CaTcO4 (space group I41/a) | HSE | calculated smallest direct gap 2.02 eV
LiCaCeCl₆ (space group P-31c) | r2SCAN+U | calculated smallest direct gap 2.14 eV
Rb2Na2SeS (space group P4mm) | HSE | calculated smallest direct gap 3.23 eV | calculated Eg (with SOC) 3.07 eV
ZnNi₂O₄ (space group I4₁/amd) | HSE | calculated smallest direct gap 1.98 eV
Ba₂ZnIrO₆ (space group Fm-3m) | HSE | calculated smallest direct gap 1.91 eV
C₈H₉NO₆ (space group Pc) | r2SCAN+rVV10 | calculated smallest direct gap 4.04 eV
Ba₃TeO₄Br₂ (space group Amm2) | HSE | calculated smallest direct gap 4.82 eV | calculated Eg (with SOC) 4.45 eV | calculated direct gap Eg,dir with spin-orbit coupling included 4.76 eV
C₁₀H₁₄O₂ (space group P2₁) | HSE | calculated smallest direct gap 4.89 eV | calculated Eg (with SOC) 4.89 eV
RbCdSb (space group P63/mmc) | r2SCAN+rVV10 | calculated smallest direct gap 0.48 eV | calculated Eg (with SOC) 0.29 eV
Li₂BiNpTe₄ (space group P2/m) | HSE | calculated smallest direct gap 1.68 eV
HgSbF₆ (space group P4₂/mcm) | HSE | calculated smallest direct gap 1.45 eV
Sr₂AgZnF₈ (space group P-1) | HSE | calculated smallest direct gap 3.71 eV